First-principles data

La3O6Y (space group #156)
functional: LDA
density: 6.703 g/cm³
mean distance to the nearest neighbour: 2.342 Å
lattice constant a: 3.823 Å
lattice constant c: 11.77 Å
mean distance from the Y site to its 4 nearest neighbours: 2.239 Å

HfTiO4 (space group I-4m2)
functional: GW (G₀W₀@PBE)
computed band gap: 3.87 eV
experiment: HfTiO4 (orthorhombic, Pbcn): optical gap = 3.42 eV (film, annealed, indirect allowed transition, XPS Hf:Ti 0.38:0.62, optical absorption)

Mn2OSe (space group P-4m2)
functional: PET-OMat-S (machine-learned potential)
lowest optical phonon at the zone centre (negative if imaginary): 114.0 cm⁻¹

Bi2Sb (space group #12), uniaxially strained by -1% along [001]
functional: MACE-MPA-0 (machine-learned potential)
volume: 35.5 Å³ per atom

Mg5Se6Zn (space group #123)
functional: HSEsol
computed smallest direct gap: 1.791 eV

rhombohedral AlBiO3, -0.75% (0001) biaxial strain
functional: HSE06@PBE
computed smallest direct gap: 4.065 eV

δ′-NNb, P63/mmc configuration 2 prior to optimization
functional: PBEsol
density of states within about 0.2 eV of the Fermi level: 0.203 states/eV per atom
mean Fermi velocity: 4.648 10⁵ m/s

2H-SnS2 (space group P-3m1), -0.5% biaxial strain in the (0001) plane
functional: MACE-MPA-0+D3(BJ) (machine-learned potential)
volume: 22.0 Å³ per atom